First-principles data

## bulk rock salt (Fm-3m) GaN
PBEsol on r2SCAN+rVV10 geometries results
remark: not checked against measurements
E_rel (ref. bulk WZ, P63mc): 873.2 meV per cation